Calculations on the Va_O× defect (site 3 of 3) in Y3PO3 in No. 2 (supercell of 28 atoms) with TASK yield a calculated largest energy gap near the Fermi level of 1.481 eV and a calculated E_gap (HOMO-LUMO) of 1.481 eV.
Calculations on the Va_V× defect in Hf2VN3 in No. 164 (24-atom supercell, referenced to the pure elements) with GGA-PBEsol (remark: doubtful) yield an E_f of 1.47 eV.
With LAK, we obtain for the Hf_In defect in AuIn2 in No. 225 (doped with 12.5% hafnium) a mean density of states in a window of roughly ±0.4 eV centred on EF of 0.401 states/eV per atom.
With HSEsol, we obtain for the (10-10) surface of Sc2As in P-62m (6.3 Å film) a mean density of states in a window of roughly ±0.2 eV centred on EF of 0.549 states/eV per atom.
Calculations on ordered SnSe0.5Te0.5 in No. 26 with r2SCAN meta-GGA yield a theoretical density of 5.890 g/cm^3, an average nearest-neighbor distance ⟨dNN⟩ of 2.804 Å, an a-axis length of 4.270 Å, a cell length b of 4.858 Å, a cell parameter along the c axis of 12.07 Å and a mean Se–neighbor distance (3 nearest neighbors) of 2.774 Å.
Calculations on a tetragonal TlS(101) slab in No. 140 (10.2 Å thick) with r2SCAN meta-GGA yield an average nearest-neighbor distance ⟨dNN⟩ of 2.619 Å, a film thickness t from the outermost nuclear positions of 9.810 Å and a shortest nearest-neighbor distance of 2.450 Å.
With HSEsol+SOC, we obtain for a (11-20)-oriented film of MgLa2HfO6 (film thickness ~11 Å) an electron affinity (EA) of 1.60 eV.
With HSE06 hybrid DFT, we obtain for SnZnO2 in No. 2 an a-axis length of 3.372 Å, a cell length b of 8.343 Å and a cell parameter along the c axis of 9.267 Å.